Simulation summary

homogeneous gas-phase silylation step TaF5 + SiH4 → Ta(SiH3)F4 + HF
functional: r2SCAN-D4//ωB97X-D3(BJ)
remark: not checked against measurements
ΔH_rxn at 298 K: 182.1 kJ mol⁻¹

homogeneous gas reaction in which Al(CH3)3 and Si2H6 swap ligands to yield AlH(CH3)2 and CH3SiH2SiH3
functional: CCSD(T)//ωB97X-D3(BJ)
remark: not checked against measurements
ΔH_rxn at 298 K: 5.4 kJ mol⁻¹

gas-phase reaction CF2CCHC(CF2)OH → CF2CCC(CF2)OH + H
functional: ωB97M(2)//PBE0-D3(BJ)
remark: not checked against measurements
enthalpy of reaction at 298 K: 382.0 kJ mol⁻¹

gas-phase reaction RhCl(PF3)2 + H2 → RhH(PF3)2 + HCl
functional: CCSD(T)//PBE0-D3(BJ)
remark: not checked against measurements
enthalpy of reaction at 298 K: 88.0 kJ mol⁻¹

gas-phase abstraction Nb((CH3)3CN)(N(CH3)2)3 + H → Nb((CH3)3CN)(CH3NCH2)(N(CH3)2)2 + H2
functional: PW6B95-D3(BJ)//ωB97X-D3(BJ)
remark: the same calculation in ωB97M-V missed its lab check on transition metals' reaction enthalpies
ΔH_rxn at 298 K: -67.7 kJ mol⁻¹

gas-phase reaction between YCl3 and atomic H yielding YCl2 and HCl by abstraction
functional: PBE0-D3(BJ)//ωB97X-D3(BJ)
remark: the same calculation in ωB97M-V missed its lab check on transition metals' reaction enthalpies
ΔH_rxn at 298 K: 82.8 kJ mol⁻¹

the gas-phase reaction CH3CHNCH3 → CH3CHN + CH3
functional: RPBE//PBE0-D3(BJ)
enthalpy of reaction at 298 K: 278.3 kJ mol⁻¹

gas-phase reaction In(NMe2)3 → InH(NMe2)2 + MeN=CH2
functional: CCSD(T)//PBE0-D3(BJ)
remark: not checked against measurements
enthalpy of reaction at 298 K: 80.1 kJ mol⁻¹

gas-phase reaction Al(C2H5)2(dmap) → AlH(C2H5)(dmap) + C2H4, dmap: 1-dimethylamino-2-propoxide
functional: PBE0-D3(BJ)
remark: the same calculation in ωB97M-V missed its lab check
enthalpy of reaction at 298 K: 131.9 kJ mol⁻¹
reaction entropy at 298 K and 1 bar: 156 J/(mol K)

gas-phase reaction Al(CH3CH(CH2)CH3)2(CH3O) → Al(CH3CH(CH2)CH3)2 + CH3O
functional: r2SCAN+rVV10//PBE0-D3(BJ)
remark: not checked against measurements
enthalpy of reaction at 298 K: 459.9 kJ mol⁻¹

gas-phase reaction CH3C(CH2)CCH → CH2CCCH + CH3
functional: ωB97M(2)//PBE0-D3(BJ)
enthalpy of reaction at 298 K: 394.3 kJ mol⁻¹

the gas-phase protolysis HfI4 + N2H4 → Hf(NH2NH)I3 + HI
functional: r2SCAN-D4//ωB97X-D3(BJ)
remark: the same calculation in ωB97M-V missed its lab check on transition metals' reaction enthalpies
ΔH_rxn at 298 K: -1.5 kJ mol⁻¹

gas-phase reaction Ti(N(CH3)2)4 + Si(OH)(NH2)3 → Ti(OSi(NH2)3)(N(CH3)2)3 + HN(CH3)2, second reactant: a molecular model of a silanol on nitride; surface modeled: silicon nitride
functional: PW6B95-D3(BJ)//ωB97X-D3(BJ)
remark: not checked against measurements
ΔH_rxn at 298 K: -84.4 kJ mol⁻¹

gas-phase reaction Co(acac)2 + NH3 → Co(NH2)(acac) + Hacac, acac: acetylacetonato
functional: PBE0-D3(BJ)
remark: not checked against measurements
enthalpy of reaction at 298 K: 148.2 kJ mol⁻¹
reaction entropy at 298 K and 1 bar: 66 J/(mol K)

the gas-phase reaction CH2CHCCH → CHCCCH + H2
functional: r2SCAN-D4//PBE0-D3(BJ)
remark: not checked against measurements
enthalpy of reaction at 298 K: 174.7 kJ mol⁻¹

gas-phase reaction Bi(tBu)3 → BiH(tBu)2 + Me2C=CH2
functional: r2SCAN-D4//PBE0-D3(BJ)
remark: not checked against measurements
enthalpy of reaction at 298 K: 70.9 kJ mol⁻¹